Simulation summary

Compound, Space group, Functional, Result
ScRhPd6, Fm-3m, PBE, calculated density 10.55 g/cc; energy relative to the most stable decomposition products 13 meV per atom; cohesion energy 4.43 eV per atom; N(E_F) 1.22 per eV per atom
Sb4Si3O12, P-43m, PBE, ΔE_f -1.89 eV per atom